Relaxed structures from a DFT study of F on N's site next to a vacancy of Ga in GaN (P63mc)

They can include metastable forms and reference structures, such as a clean host or a free molecule. Learned potentials proposed many of the starting structures, and made any amorphous part.

A periodic cell (FGa149N149, charge +1, net moment 2 μB), relaxed in r2SCAN:
299
Lattice="15.919 0 0 -7.9595 13.7863 0 0 0 15.5531" pbc="T T T"
Ga 0.001 1.835 0
Ga 3.182 1.838 0
Ga 6.366 1.842 0.003
Ga 12.737 1.835 0.001
Ga -1.608 4.566 0.002
Ga 1.601 4.573 0.002
Ga 4.778 4.594 0.003
Ga 7.957 4.595 0
Ga 11.134 4.59 0
Ga -3.203 7.343 0.011
Ga 9.541 7.349 0
Ga 3.179 7.359 0.023
Ga -4.81 10.112 0.002
Ga 4.779 10.132 0.014
Ga 7.957 10.114 0.001
Ga -6.37 12.871 0
Ga -3.2 12.888 0.002
Ga 0.002 12.861 0.023
Ga 3.204 12.86 0.014
Ga 6.375 12.872 0.001
Ga -0.007 7.161 0.059
Ga -1.762 10.202 0.059
N -0.006 7.353 1.946
N -1.595 10.106 1.946
N 0.002 1.842 1.952
N 3.184 1.839 1.952
N 6.365 1.84 1.954
N 9.552 1.838 1.952
N 12.74 1.843 1.953
N -1.592 4.598 1.952
N 1.591 4.601 1.951
N 4.775 4.594 1.954
N 7.958 4.596 1.952
N 11.142 4.595 1.952
N 3.185 7.347 1.962
N -3.187 7.352 1.956
N 6.367 7.354 1.952
N 9.55 7.353 1.952
N -4.774 10.11 1.952
N 4.79 10.117 1.959
N 7.965 10.113 1.953
N -6.364 12.869 1.952
N -3.18 12.865 1.951
N -0.005 12.873 1.962
N 3.196 12.877 1.959
N 6.373 12.871 1.954
N 1.602 10.117 2.121
Ga 1.592 0.92 2.594
Ga 4.776 0.923 2.595
Ga 7.959 0.928 2.596
Ga 11.147 0.926 2.594
Ga 14.329 0.921 2.594
Ga 0 3.675 2.595
Ga 3.186 3.676 2.595
Ga 6.368 3.677 2.595
Ga 9.549 3.676 2.592
Ga 12.731 3.675 2.596
Ga -1.609 6.426 2.609
Ga 1.606 6.432 2.61
Ga 4.783 6.43 2.596
Ga 7.957 6.433 2.592
Ga 11.133 6.428 2.597
Ga -3.2 9.181 2.609
Ga 0.004 9.194 2.578
Ga 3.205 9.191 2.578
Ga 6.375 9.192 2.594
Ga 9.548 9.19 2.596
Ga -4.778 11.95 2.595
Ga -1.587 11.963 2.61
Ga 1.602 11.968 2.578
Ga 4.782 11.953 2.599
Ga 7.961 11.95 2.594
N 1.592 0.92 4.545
N 4.775 0.919 4.545
N 7.958 0.922 4.546
N 11.145 0.924 4.546
N 14.328 0.922 4.545
N 0 3.678 4.545
N 3.183 3.677 4.545
N 6.367 3.677 4.546
N 9.55 3.678 4.544
N 12.735 3.679 4.546
N 4.777 6.432 4.546
N 7.959 6.434 4.544
N 11.142 6.434 4.546
N -0.009 9.187 4.539
N 3.193 9.188 4.548
N 6.372 9.191 4.546
N 9.553 9.191 4.546
N -4.775 11.948 4.545
N 7.961 11.949 4.545
N 1.593 11.959 4.548
N 4.779 11.951 4.549
N -1.593 6.434 4.55
N 1.589 6.435 4.551
N -3.185 9.191 4.55
N -1.593 11.946 4.551
Ga 0 1.838 5.185
Ga 3.183 1.839 5.185
Ga 6.367 1.84 5.186
Ga 9.552 1.84 5.185
Ga 12.736 1.839 5.185
Ga -1.593 4.591 5.188
Ga 1.591 4.593 5.187
Ga 4.776 4.595 5.186
Ga 7.959 4.596 5.185
Ga 11.141 4.594 5.186
Ga -3.189 7.351 5.19
Ga -0.002 7.353 5.19
Ga 3.189 7.354 5.185
Ga 6.369 7.354 5.185
Ga 9.548 7.353 5.186
Ga -4.781 10.113 5.188
Ga -1.593 10.11 5.19
Ga 1.596 10.113 5.166
Ga 4.781 10.112 5.184
Ga 7.96 10.112 5.185
Ga -6.369 12.869 5.185
Ga -3.187 12.87 5.187
Ga 0.003 12.873 5.185
Ga 3.188 12.872 5.184
Ga 6.37 12.87 5.185
N 0 1.839 7.137
N 3.183 1.839 7.137
N 6.366 1.839 7.138
N 9.551 1.839 7.137
N 12.735 1.839 7.137
N -1.593 4.595 7.139
N 1.591 4.595 7.138
N 4.775 4.595 7.138
N 7.958 4.596 7.138
N 11.142 4.595 7.138
N -3.187 7.352 7.14
N -0.002 7.353 7.144
N 3.184 7.352 7.138
N 6.367 7.353 7.137
N 9.55 7.353 7.138
N -4.778 10.111 7.139
N -1.593 10.109 7.144
N 1.589 10.109 7.131
N 4.777 10.111 7.136
N 7.959 10.111 7.137
N -6.368 12.868 7.137
N -3.186 12.868 7.138
N -0.002 12.869 7.138
N 3.185 12.869 7.136
N 6.369 12.869 7.137
Ga 1.591 0.92 7.776
Ga 4.775 0.922 7.776
Ga 7.959 0.922 7.775
Ga 11.143 0.921 7.775
Ga 14.327 0.92 7.776
Ga -0.001 3.675 7.776
Ga 3.185 3.676 7.776
Ga 6.367 3.677 7.776
Ga 9.549 3.676 7.776
Ga 12.732 3.675 7.776
Ga -1.597 6.43 7.773
Ga 1.595 6.431 7.771
Ga 4.778 6.433 7.775
Ga 7.957 6.433 7.776
Ga 11.138 6.431 7.776
Ga -3.19 9.19 7.773
Ga 0.002 9.193 7.774
Ga 3.186 9.192 7.766
Ga 6.368 9.191 7.775
Ga 9.548 9.19 7.776
Ga -4.778 11.95 7.776
Ga 7.959 11.949 7.776
Ga -1.594 11.953 7.771
Ga 1.593 11.951 7.766
Ga 4.778 11.95 7.772
N 1.591 0.919 9.729
N 4.775 0.92 9.729
N 7.958 0.919 9.728
N 11.141 0.92 9.728
N 14.326 0.92 9.729
N -0.002 3.676 9.73
N 3.183 3.676 9.729
N 6.366 3.676 9.73
N 9.548 3.675 9.73
N 12.732 3.675 9.73
N -1.599 6.429 9.73
N 1.593 6.43 9.728
N 4.775 6.434 9.728
N 7.956 6.433 9.73
N 11.139 6.432 9.73
N -3.192 9.189 9.73
N -0.002 9.191 9.746
N 3.186 9.191 9.724
N 6.367 9.19 9.728
N 9.548 9.19 9.73
N -4.778 11.948 9.73
N 4.776 11.949 9.724
N 7.959 11.948 9.729
N -1.595 11.952 9.728
N 1.592 11.951 9.724
Ga -0.002 7.333 10.339
Ga -1.611 10.119 10.339
Ga 1.608 10.12 10.341
Ga -0.002 1.836 10.367
Ga 3.182 1.838 10.365
Ga 6.367 1.839 10.367
Ga 9.551 1.838 10.369
Ga 12.733 1.835 10.367
Ga -1.596 4.587 10.365
Ga 1.592 4.589 10.364
Ga 4.776 4.596 10.367
Ga 7.957 4.595 10.368
Ga 11.139 4.592 10.367
Ga -3.192 7.349 10.364
Ga 3.187 7.353 10.361
Ga 6.366 7.354 10.369
Ga 9.546 7.352 10.367
Ga -4.786 10.112 10.365
Ga 4.78 10.114 10.363
Ga 7.955 10.111 10.367
Ga -6.371 12.868 10.367
Ga -3.19 12.872 10.364
Ga 0.001 12.871 10.361
Ga 3.188 12.87 10.363
Ga 6.367 12.868 10.367
N -0.001 1.839 12.321
N 3.182 1.838 12.32
N 6.368 1.837 12.321
N 9.55 1.833 12.323
N 12.733 1.835 12.32
N -1.595 4.593 12.321
N 1.589 4.595 12.322
N 4.774 4.598 12.321
N 7.957 4.595 12.321
N 11.14 4.593 12.321
N -0.005 7.341 12.325
N -3.189 7.351 12.323
N 3.178 7.355 12.314
N 6.362 7.355 12.323
N 9.547 7.352 12.321
N -4.78 10.11 12.321
N -1.605 10.113 12.325
N 1.592 10.111 12.327
N 4.771 10.115 12.313
N 7.955 10.111 12.32
N -6.368 12.868 12.321
N -3.186 12.866 12.322
N -0.002 12.863 12.314
N 3.185 12.862 12.313
N 6.368 12.869 12.32
Ga -0.003 9.19 12.736
Ga 1.604 6.428 12.946
Ga -1.592 11.963 12.946
Ga 1.591 0.919 12.958
Ga 4.775 0.923 12.955
Ga 7.96 0.917 12.962
Ga 11.142 0.912 12.963
Ga 14.326 0.918 12.959
Ga -0.002 3.672 12.958
Ga 3.186 3.675 12.955
Ga 6.366 3.677 12.958
Ga 9.547 3.672 12.96
Ga 12.728 3.669 12.956
Ga -1.609 6.422 12.95
Ga 4.773 6.436 12.962
Ga 7.953 6.433 12.96
Ga 11.131 6.428 12.959
Ga -3.204 9.183 12.95
Ga 3.186 9.195 12.968
Ga 6.36 9.195 12.963
Ga 9.541 9.189 12.956
Ga 1.596 11.949 12.968
Ga 4.777 11.95 12.96
Ga 7.957 11.949 12.959
Ga -4.781 11.95 12.958
F -0.206 9.073 14.834
N 1.594 0.921 14.912
N 4.776 0.922 14.91
N 7.951 0.918 14.916
N 11.15 0.925 14.915
N 14.331 0.924 14.913
N -0.001 3.68 14.914
N 3.186 3.676 14.91
N 6.366 3.676 14.912
N 9.547 3.673 14.913
N 12.727 3.675 14.91
N -1.608 6.427 14.909
N 1.59 6.439 14.905
N 4.77 6.428 14.916
N 7.953 6.433 14.913
N 11.138 6.432 14.913
N 3.325 9.117 14.87
N -3.199 9.182 14.909
N 6.375 9.195 14.915
N 9.545 9.186 14.91
N -4.774 11.947 14.914
N -1.589 11.945 14.905
N 4.789 11.957 14.913
N 7.965 11.95 14.913
N 1.598 12.109 14.87
Ga 9.552 1.832 15.551
Ga 6.362 7.358 15.551

A periodic cell (FGa149N149, net moment 1 μB), relaxed in r2SCAN:
299
Lattice="15.919 0 0 -7.9595 13.7863 0 0 0 15.5531" pbc="T T T"
Ga -0.002 1.836 0.003
Ga 3.185 1.835 0.003
Ga 9.546 1.841 0.004
Ga 12.733 1.838 0.003
Ga -1.602 4.576 0.006
Ga 1.605 4.57 0.007
Ga 4.782 4.59 0.002
Ga 7.96 4.594 0.001
Ga 11.139 4.596 0.007
Ga 3.197 7.347 0.015
Ga -3.178 7.353 0.037
Ga 6.375 7.351 0.003
Ga 9.556 7.361 0.002
Ga -4.78 10.146 0.023
Ga 4.802 10.114 0.005
Ga 7.961 10.117 0.004
Ga -0.055 12.839 0
Ga -6.366 12.874 0.001
Ga 3.186 12.887 0.002
Ga 6.368 12.871 0.002
Ga 0.003 7.171 0.072
Ga 1.743 10.208 0.066
N 6.366 1.838 1.949
N -0.004 1.841 1.955
N 3.179 1.841 1.956
N 9.551 1.839 1.956
N 12.733 1.839 1.954
N -1.592 4.599 1.955
N 1.592 4.597 1.956
N 4.776 4.595 1.954
N 7.959 4.596 1.954
N 11.141 4.594 1.957
N -3.188 7.343 1.968
N 0.008 7.347 1.957
N 3.187 7.35 1.96
N 6.368 7.353 1.955
N 9.55 7.353 1.955
N -4.785 10.112 1.962
N 1.592 10.101 1.952
N 4.772 10.108 1.955
N 7.954 10.111 1.955
N -6.373 12.87 1.954
N -3.191 12.87 1.951
N -0.001 12.866 1.953
N 3.178 12.864 1.952
N 6.363 12.868 1.954
N -1.599 10.088 2.06
Ga -1.602 11.896 2.544
Ga 1.592 0.918 2.593
Ga 4.777 0.908 2.584
Ga 7.953 0.91 2.586
Ga 11.138 0.92 2.594
Ga 14.325 0.919 2.594
Ga -0.001 3.675 2.597
Ga 3.187 3.671 2.597
Ga 6.369 3.669 2.59
Ga 9.548 3.674 2.595
Ga 12.731 3.676 2.597
Ga -1.606 6.436 2.614
Ga 1.604 6.429 2.614
Ga 4.783 6.428 2.598
Ga 7.962 6.432 2.593
Ga 11.139 6.434 2.6
Ga -3.157 9.212 2.577
Ga -0.051 9.214 2.58
Ga 3.189 9.183 2.61
Ga 6.37 9.19 2.597
Ga 9.554 9.194 2.595
Ga 4.773 11.95 2.595
Ga 7.96 11.95 2.593
Ga -4.77 11.951 2.591
Ga 1.573 11.96 2.601
N 1.589 0.921 4.546
N 4.772 0.923 4.542
N 7.96 0.921 4.542
N 11.143 0.918 4.546
N 14.325 0.92 4.547
N -0.001 3.676 4.548
N 3.183 3.677 4.548
N 6.367 3.677 4.544
N 9.55 3.675 4.547
N 12.735 3.676 4.548
N 4.776 6.433 4.549
N 7.958 6.432 4.547
N 6.365 9.19 4.548
N 9.543 9.189 4.548
N -4.781 11.949 4.547
N 1.592 11.944 4.549
N 4.774 11.948 4.546
N 7.956 11.949 4.546
N -1.594 11.96 4.546
N -1.59 6.433 4.557
N 1.594 6.429 4.556
N 11.139 6.428 4.551
N -3.205 9.178 4.564
N 0.02 9.176 4.558
N 3.187 9.189 4.553
Ga -1.596 10.11 5.14
Ga -0.001 1.836 5.186
Ga 3.185 1.835 5.182
Ga 6.366 1.835 5.178
Ga 9.547 1.836 5.182
Ga 12.733 1.837 5.186
Ga -1.593 4.594 5.189
Ga 1.593 4.59 5.19
Ga 4.777 4.592 5.186
Ga 7.958 4.594 5.184
Ga 11.14 4.594 5.187
Ga -3.192 7.356 5.189
Ga 0.003 7.356 5.195
Ga 3.187 7.351 5.191
Ga 6.369 7.352 5.187
Ga 9.549 7.353 5.185
Ga -4.779 10.109 5.182
Ga 1.588 10.106 5.191
Ga 4.778 10.112 5.188
Ga 7.958 10.111 5.185
Ga -6.368 12.867 5.182
Ga -3.18 12.866 5.174
Ga -0.012 12.866 5.176
Ga 3.181 12.866 5.184
Ga 6.367 12.867 5.185
N -0.002 1.839 7.139
N 3.181 1.839 7.136
N 6.367 1.839 7.133
N 9.551 1.839 7.136
N 12.734 1.838 7.139
N -1.593 4.592 7.141
N 1.592 4.593 7.142
N 4.776 4.595 7.14
N 7.958 4.595 7.139
N 11.142 4.594 7.14
N -3.186 7.347 7.144
N 3.185 7.351 7.143
N 6.367 7.353 7.141
N 9.549 7.352 7.139
N -4.783 10.112 7.139
N -1.591 10.108 7.124
N 1.595 10.11 7.147
N 4.777 10.11 7.141
N 7.957 10.111 7.139
N -6.373 12.87 7.135
N -3.189 12.87 7.133
N 0.002 12.87 7.134
N 3.185 12.869 7.137
N 6.366 12.868 7.138
N 0.001 7.349 7.151
Ga 1.592 0.919 7.775
Ga 4.775 0.919 7.77
Ga 7.957 0.92 7.771
Ga 11.141 0.92 7.775
Ga 14.326 0.919 7.777
Ga -0.001 3.674 7.778
Ga 3.185 3.673 7.777
Ga 6.368 3.673 7.776
Ga 9.55 3.675 7.776
Ga 12.732 3.675 7.777
Ga -1.596 6.43 7.773
Ga 1.595 6.43 7.777
Ga 4.779 6.431 7.779
Ga 7.96 6.432 7.778
Ga 11.14 6.432 7.776
Ga -3.185 9.194 7.758
Ga -0.006 9.195 7.767
Ga 3.187 9.191 7.775
Ga 6.369 9.191 7.778
Ga 9.55 9.192 7.775
Ga -1.595 11.948 7.755
Ga 4.775 11.95 7.777
Ga 7.959 11.949 7.776
Ga -4.779 11.951 7.768
Ga 1.591 11.954 7.769
N 1.591 0.921 9.729
N 4.775 0.924 9.722
N 7.958 0.923 9.723
N 11.142 0.921 9.729
N 14.326 0.92 9.731
N -0.001 3.677 9.733
N 3.185 3.676 9.731
N 6.368 3.676 9.73
N 9.551 3.677 9.73
N 12.734 3.677 9.732
N -1.594 6.43 9.73
N 1.597 6.43 9.734
N 4.777 6.433 9.733
N 7.96 6.433 9.732
N 11.14 6.433 9.73
N -3.189 9.192 9.719
N 0 9.192 9.741
N 3.19 9.189 9.733
N 6.368 9.191 9.732
N 9.547 9.19 9.728
N 4.776 11.949 9.731
N 7.958 11.949 9.729
N -4.781 11.951 9.719
N -1.594 11.954 9.713
N 1.595 11.953 9.724
Ga -0.001 7.338 10.34
Ga -1.61 10.126 10.338
Ga 1.606 10.121 10.339
Ga 0 1.836 10.369
Ga 3.186 1.835 10.368
Ga 6.366 1.836 10.37
Ga 9.547 1.839 10.369
Ga 12.734 1.838 10.368
Ga -1.594 4.591 10.368
Ga 1.594 4.588 10.368
Ga 4.778 4.592 10.369
Ga 7.959 4.595 10.37
Ga 11.14 4.597 10.37
Ga -3.189 7.355 10.358
Ga 3.189 7.35 10.368
Ga 6.371 7.352 10.37
Ga 9.551 7.355 10.371
Ga -4.782 10.117 10.357
Ga 4.782 10.113 10.368
Ga 7.961 10.112 10.369
Ga -6.368 12.869 10.368
Ga -3.189 12.872 10.36
Ga -0.004 12.872 10.358
Ga 3.185 12.872 10.366
Ga 6.369 12.868 10.369
N -0.002 1.841 12.323
N 3.182 1.839 12.32
N 6.367 1.834 12.322
N 9.55 1.84 12.321
N 12.735 1.84 12.322
N -1.591 4.598 12.325
N 1.592 4.597 12.324
N 4.777 4.595 12.323
N 7.959 4.597 12.323
N 11.143 4.6 12.323
N 0.002 7.347 12.325
N -3.181 7.355 12.309
N 3.186 7.353 12.327
N 6.369 7.353 12.324
N 9.554 7.357 12.325
N -4.778 10.118 12.305
N -1.598 10.121 12.315
N 1.601 10.114 12.322
N 4.776 10.111 12.325
N 7.961 10.113 12.322
N -6.373 12.871 12.32
N -3.195 12.869 12.297
N 0.007 12.868 12.298
N 3.185 12.868 12.322
N 6.366 12.869 12.323
Ga -0.008 9.201 12.74
Ga -1.606 6.434 12.948
Ga -3.184 9.204 12.944
Ga 1.583 11.967 12.948
Ga 1.593 0.92 12.961
Ga 4.775 0.908 12.97
Ga 7.957 0.912 12.969
Ga 11.14 0.924 12.957
Ga 14.326 0.92 12.961
Ga 0 3.675 12.961
Ga 3.188 3.67 12.96
Ga 6.37 3.67 12.963
Ga 9.55 3.676 12.962
Ga 12.731 3.677 12.958
Ga 1.603 6.427 12.956
Ga 4.784 6.429 12.963
Ga 7.964 6.434 12.963
Ga 11.146 6.439 12.964
Ga 3.195 9.188 12.956
Ga 6.375 9.191 12.959
Ga 9.558 9.198 12.965
Ga -4.773 11.954 12.959
Ga -1.598 11.973 13
Ga 4.776 11.952 12.962
Ga 7.961 11.951 12.963
N -3.367 9.092 14.842
F 0.211 9.061 14.822
N 1.585 0.927 14.914
N 4.758 0.935 14.915
N 7.975 0.928 14.917
N 11.143 0.925 14.911
N 14.324 0.922 14.914
N -0.001 3.682 14.917
N 3.186 3.68 14.913
N 6.37 3.677 14.914
N 9.554 3.682 14.914
N 12.733 3.678 14.913
N -1.59 6.443 14.907
N 1.602 6.43 14.913
N 4.777 6.435 14.916
N 7.964 6.435 14.916
N 11.148 6.43 14.918
N 3.19 9.186 14.914
N 6.37 9.189 14.913
N 9.543 9.198 14.917
N 1.585 11.948 14.902
N 4.771 11.949 14.917
N -4.787 11.96 14.909
N 7.954 11.953 14.915
N -1.601 12.066 14.856
Ga 6.365 1.824 15.545
Ga -3.156 12.839 15.545

A periodic cell (FGa149N149, charge -1), relaxed in r2SCAN:
299
Lattice="15.919 0 0 -7.9595 13.7863 0 0 0 15.5531" pbc="T T T"
Ga 0 1.834 0.003
Ga 3.184 1.833 0.002
Ga 9.547 1.846 0.005
Ga 12.735 1.838 0.003
Ga -1.609 4.583 0.003
Ga 1.599 4.574 0.006
Ga 4.779 4.59 0.002
Ga 7.96 4.595 -0.001
Ga 11.134 4.595 0.005
Ga 3.19 7.349 0.015
Ga -3.201 7.407 -0.001
Ga 6.374 7.352 0.002
Ga 4.797 10.114 0.006
Ga 7.964 10.112 0.002
Ga -0.056 12.854 -0.001
Ga 3.186 12.888 0.003
Ga 6.371 12.869 0.003
Ga -0.017 7.178 0.066
Ga 1.734 10.212 0.066
N -0.003 1.84 1.956
N 3.178 1.843 1.957
N 6.366 1.84 1.95
N 9.554 1.842 1.96
N 12.735 1.838 1.956
N -1.592 4.598 1.955
N 1.591 4.598 1.957
N 4.774 4.596 1.955
N 7.958 4.596 1.955
N 11.141 4.591 1.96
N -3.189 7.343 1.957
N 0.007 7.35 1.954
N 3.185 7.352 1.962
N 6.366 7.353 1.955
N 9.549 7.353 1.95
N -4.783 10.111 1.951
N 1.597 10.105 1.954
N 4.773 10.109 1.957
N 7.952 10.112 1.957
N -6.372 12.869 1.954
N -3.189 12.872 1.951
N 0.006 12.876 1.957
N 3.181 12.866 1.955
N 6.364 12.868 1.956
N -1.581 10.103 2.103
Ga -3.148 9.216 2.547
Ga -1.596 11.904 2.547
Ga 1.593 0.915 2.59
Ga 4.776 0.906 2.581
Ga 7.955 0.914 2.587
Ga 11.139 0.922 2.594
Ga 14.326 0.919 2.594
Ga -0.003 3.676 2.595
Ga 3.185 3.672 2.596
Ga 6.369 3.67 2.589
Ga 9.55 3.677 2.595
Ga 12.731 3.678 2.594
Ga -1.614 6.443 2.602
Ga 1.599 6.431 2.61
Ga 4.782 6.43 2.597
Ga 7.965 6.435 2.589
Ga 11.145 6.439 2.587
Ga -0.046 9.217 2.585
Ga 3.189 9.185 2.61
Ga 6.372 9.191 2.596
Ga 9.563 9.196 2.581
Ga -4.765 11.941 2.579
Ga 7.963 11.948 2.59
Ga 1.573 11.963 2.602
Ga 4.774 11.95 2.595
N 1.589 0.921 4.546
N 4.772 0.926 4.542
N 7.962 0.926 4.546
N 11.144 0.919 4.548
N 14.326 0.92 4.548
N -0.001 3.676 4.548
N 3.183 3.678 4.549
N 6.366 3.678 4.545
N 9.55 3.677 4.549
N 12.735 3.676 4.548
N 4.776 6.433 4.55
N 7.957 6.433 4.545
N 11.139 6.428 4.546
N 6.365 9.19 4.549
N 9.543 9.19 4.542
N -4.779 11.95 4.542
N 4.775 11.948 4.548
N 7.956 11.949 4.546
N -1.589 6.433 4.552
N 1.595 6.429 4.555
N -3.205 9.178 4.554
N 0.029 9.174 4.565
N 3.189 9.19 4.555
N 1.594 11.945 4.552
N -1.592 11.972 4.554
Ga -1.596 10.112 5.121
Ga 0 1.837 5.185
Ga 3.185 1.836 5.181
Ga 6.365 1.836 5.178
Ga 9.548 1.839 5.183
Ga 12.734 1.838 5.186
Ga -1.593 4.597 5.185
Ga 1.592 4.591 5.189
Ga 4.777 4.593 5.186
Ga 7.958 4.596 5.184
Ga 11.141 4.597 5.183
Ga -3.192 7.361 5.179
Ga 0.002 7.355 5.194
Ga 3.186 7.351 5.191
Ga 6.37 7.353 5.186
Ga 9.552 7.355 5.178
Ga -4.775 10.107 5.172
Ga 1.59 10.107 5.194
Ga 4.779 10.112 5.189
Ga 7.962 10.11 5.181
Ga -6.364 12.865 5.178
Ga -3.181 12.867 5.172
Ga -0.011 12.869 5.179
Ga 3.182 12.867 5.185
Ga 6.369 12.867 5.185
N -0.002 1.839 7.139
N 3.181 1.84 7.136
N 6.366 1.84 7.134
N 9.552 1.84 7.138
N 12.735 1.838 7.14
N -1.593 4.592 7.139
N 1.592 4.594 7.142
N 4.775 4.596 7.141
N 7.958 4.596 7.139
N 11.142 4.594 7.138
N -3.186 7.346 7.137
N 3.185 7.352 7.144
N 6.367 7.353 7.141
N 9.549 7.352 7.134
N -4.783 10.112 7.132
N -1.591 10.109 7.114
N 4.776 10.111 7.142
N 7.956 10.111 7.136
N -6.373 12.87 7.133
N -3.19 12.872 7.132
N 0.004 12.872 7.137
N 3.186 12.869 7.139
N 6.366 12.868 7.139
N 0.001 7.348 7.151
N 1.596 10.111 7.151
Ga 1.592 0.917 7.776
Ga 4.775 0.918 7.772
Ga 7.957 0.92 7.773
Ga 11.141 0.921 7.777
Ga 14.327 0.919 7.778
Ga -0.002 3.675 7.778
Ga 3.184 3.673 7.779
Ga 6.368 3.674 7.778
Ga 9.55 3.677 7.777
Ga 12.732 3.677 7.777
Ga -1.598 6.431 7.772
Ga 1.592 6.431 7.779
Ga 4.778 6.432 7.78
Ga 7.962 6.434 7.778
Ga 11.141 6.435 7.773
Ga -3.184 9.195 7.752
Ga -0.01 9.197 7.765
Ga 3.186 9.191 7.779
Ga 6.371 9.192 7.779
Ga 9.552 9.192 7.772
Ga -4.778 11.949 7.767
Ga -1.596 11.946 7.752
Ga 7.961 11.948 7.776
Ga 1.591 11.954 7.772
Ga 4.776 11.95 7.778
N 1.591 0.92 9.729
N 4.775 0.924 9.723
N 7.958 0.923 9.724
N 11.142 0.921 9.73
N 14.326 0.919 9.731
N -0.001 3.676 9.732
N 3.184 3.676 9.732
N 6.367 3.676 9.731
N 9.55 3.677 9.73
N 12.733 3.676 9.73
N -1.594 6.428 9.726
N 1.595 6.431 9.735
N 4.776 6.433 9.734
N 7.959 6.434 9.731
N 11.139 6.433 9.724
N -3.19 9.191 9.708
N -0.003 9.193 9.737
N 3.188 9.189 9.735
N 6.367 9.191 9.732
N 9.547 9.189 9.723
N 4.775 11.949 9.732
N 7.958 11.948 9.729
N -4.781 11.951 9.715
N -1.595 11.953 9.708
N 1.595 11.952 9.726
Ga -0.005 7.341 10.343
Ga -1.618 10.125 10.349
Ga 1.599 10.12 10.343
Ga 0.001 1.836 10.371
Ga 3.186 1.834 10.372
Ga 6.365 1.834 10.374
Ga 9.546 1.839 10.371
Ga 12.733 1.839 10.369
Ga -1.596 4.593 10.37
Ga 1.592 4.589 10.371
Ga 4.777 4.592 10.372
Ga 7.959 4.595 10.372
Ga 11.14 4.6 10.371
Ga -3.19 7.358 10.362
Ga 3.187 7.35 10.371
Ga 6.371 7.352 10.372
Ga 9.553 7.356 10.374
Ga -4.779 10.114 10.363
Ga 4.781 10.112 10.371
Ga 7.964 10.11 10.372
Ga -6.365 12.865 10.37
Ga -3.189 12.868 10.363
Ga -0.008 12.869 10.362
Ga 3.184 12.871 10.37
Ga 6.37 12.867 10.371
N -0.002 1.839 12.324
N 3.182 1.839 12.321
N 6.366 1.834 12.324
N 9.549 1.839 12.321
N 12.735 1.838 12.322
N -1.591 4.594 12.323
N 1.59 4.597 12.326
N 4.775 4.595 12.325
N 7.958 4.596 12.324
N 11.141 4.596 12.321
N -3.182 7.346 12.297
N -0.001 7.349 12.325
N 3.183 7.353 12.329
N 6.367 7.353 12.325
N 9.554 7.356 12.324
N -4.782 10.119 12.296
N -1.61 10.12 12.308
N 1.594 10.112 12.325
N 4.773 10.11 12.326
N 7.958 10.111 12.321
N -6.373 12.87 12.319
N -3.195 12.868 12.296
N 0.007 12.869 12.297
N 3.185 12.867 12.323
N 6.365 12.867 12.324
Ga -0.028 9.207 12.745
Ga 1.594 0.916 12.964
Ga 4.775 0.901 12.976
Ga 7.955 0.908 12.974
Ga 11.138 0.924 12.959
Ga 14.326 0.919 12.962
Ga -0.003 3.674 12.964
Ga 3.186 3.669 12.963
Ga 6.369 3.668 12.966
Ga 9.551 3.676 12.965
Ga 12.728 3.678 12.959
Ga -1.615 6.436 12.951
Ga 1.596 6.43 12.959
Ga 4.782 6.43 12.965
Ga 7.967 6.436 12.966
Ga 11.15 6.442 12.974
Ga -3.2 9.191 13.018
Ga 3.188 9.189 12.959
Ga 6.375 9.192 12.963
Ga 9.567 9.2 12.976
Ga -4.77 11.944 12.963
Ga 7.963 11.948 12.964
Ga -1.6 11.961 13.018
Ga 1.578 11.966 12.951
Ga 4.776 11.951 12.964
F 0.223 9.062 14.822
N 1.584 0.922 14.916
N 4.755 0.938 14.919
N 7.983 0.943 14.919
N 11.145 0.925 14.913
N 14.324 0.92 14.915
N -0.004 3.679 14.918
N 3.181 3.683 14.915
N 6.366 3.678 14.917
N 9.551 3.676 14.915
N 12.731 3.672 14.913
N -1.598 6.433 14.904
N 1.594 6.434 14.916
N 4.771 6.436 14.918
N 7.957 6.433 14.917
N 11.134 6.401 14.919
N -3.301 9.112 14.861
N 3.184 9.189 14.916
N 6.36 9.19 14.915
N 9.524 9.199 14.919
N 4.771 11.95 14.918
N -4.783 11.952 14.908
N 1.589 11.953 14.904
N 7.953 11.952 14.916
N -1.582 12.089 14.861
Ga 6.364 1.821 15.543
Ga 9.565 7.364 15.543
Ga -4.718 10.098 15.539
Ga -3.145 12.823 15.539
Ga -6.355 12.859 15.551
